Computed values

At the r²SCAN level, an O vacancy decorated with 2 H atoms in the interfacial region of Al2O3 on GaN(0001) (interface 1 between GaN (Ga face, (0001)) and amorphous Al2O3, 4.8 Å into the Al2O3) (remark: one site in one model; a lower state of another sort isn't counted; a lower structure may be missing; the passivant doesn't stay bonded at the defect; a nearby site is lower; not checked against measurements) shows an E_bind (positive = bound) referenced to 2 H atoms in vacuum, E_F = E_V of GaN of 6.32 eV.